DFT results

the elementary step CHC* → C2* + H* on O-covered Ru(0001) with 3.9 preadsorbed O atoms per nm² (surface cell area 1.02 nm²) was studied in rev-vdW-DF2 (remark: the layer rearranges into a higher form than its reference, and a lower one may exist), where its transition-state C–H bond length for the bond being broken equals 1.61 Å, its ν_imag of the transition state (magnitude, slab frozen) equals 972 1/cm, its net atomic Bader charges summed over the adsorbate in the transition state equals -0.85 e and its zero-point vibrational energy correction to the forward reaction barrier equals -0.16 eV. C–H bond scission in CH* to give C* and H* on Mo(110) at a precoverage of 10.7 O/nm² (surface cell area 1.12 nm²) was studied in rev-vdW-DF2 (remark: the layer has a lower arrangement that the search missed; the layer rearranges into a higher form than its reference, and a lower one may exist), where its transition-state C–H bond length for the bond being broken equals 1.48 Å, its ν_imag of the transition state (magnitude, slab frozen) equals 804 1/cm, its net atomic Bader charges summed over the adsorbate in the transition state equals -1.34 e and its zero-point vibrational energy correction to the forward reaction barrier equals -0.12 eV. Within rev-vdW-DF2, the reaction Rh(acac)2* + O* → Rh(CH3C(O)CHC(CH2)O)(acac)* + OH* on Rh(211) (acac: acetylacetonate) (remark: the barrier may be too low, as DFT didn't follow the whole path) is found to have a transition-state C–H bond length for the bond being broken of 1.50 Å, a H-O bond length in the transition state (forming bond) of 1.15 Å, a ν_imag of the transition state (magnitude, slab frozen) of 929 1/cm, a net atomic Bader charges summed over the adsorbate in the transition state of -1.30 e and a zero-point vibrational energy correction to the forward reaction barrier of -0.14 eV.